First-principles data

| Crystal | Symmetry | Case | Method | Remark | Result |
|---|---|---|---|---|---|
| Fe6CGe2 | P-62m | - | DFT-LDA | - | density of electronic states g(E) within roughly 0.2 eV on either side of the Fermi level 0.702 states/eV per atom; spin polarization around the Fermi energy -70.14 %; largest local magnetic moment (spin contribution) 2.308 Bohr magnetons |
| Mg2RuH6 | Fm-3m | - | WC | - | conduction-band effective mass 0.71 m₀ |
| YNiCuZn | R3m | -1% uniaxial strain along [11-20] | SOGGA11 | - | density of electronic states g(E) within roughly 0.2 eV on either side of the Fermi level 0.612 states/eV per atom; ⟨vF⟩ 4.965 10⁵ m/s; strain energy per atom 0.633 meV atom⁻¹; uniaxial normal stress (compression negative) -0.955 GPa |
| orthorhombic ordered In0.25Ga0.25Al0.5Sb | P222 | applied [010]–[100] shear of +1.12% | GGA-PBEsol | - | density of electronic states g(E) within roughly 0.2 eV on either side of the Fermi level 0.384 states/eV per atom; strain energy per atom 0.298 meV atom⁻¹; shear stress component 0.326 GPa |
| triclinic intermetallic MnFeAu4Pd3 | P-1 | ordered, space group P-1, 67% unlike pairs | GGA-PBEsol | - | magnetization M 0.85 μB per atom |
| trigonal ordered Hf0.5Ti1.5Ge | P-3m1 | - | SCAN | doubtful: it includes the strain energy of another functional's geometry | E_f -0.57 eV/atom |
| β-W | - | +2% uniaxial deformation along [111], cell otherwise fixed | EAM (force field) | - | strain energy per atom 6.003 meV atom⁻¹; uniaxial normal stress (compression negative) 6.423 GPa |
| tetragonal manganese cobalt germanide MnCo4Ge6 | I-42m | - | HSE | - | mean atomic volume 14.3 Å³ per atom |
| Au2Pb | Fd-3m | -0.5% biaxial strain in the (001) plane | PET-OMat-S (machine-learned potential) | without LO-TO splitting | highest-frequency Γ mode without LO–TO splitting 168 1/cm |
| hexagonal intermetallic ZrAuGa | P-6m2 | - | AM05 | doubtful: it relaxed to a cell whose proportions differ from the given one's by over 8% | mean atomic volume 17.8 Å³ per atom |
| tetragonal ordered LaCd0.5Zn0.5SbO | P-4m2 | - | HSE | - | calculated energy band gap 1.04 eV |
| orthorhombic intermetallic Fr3RbCu4 | Pmmm | biaxially strained by -1% in the (001) plane | r²SCAN | doubtful | shortest center-to-vertex distance in the Cu coordination polyhedron 3.613 Å |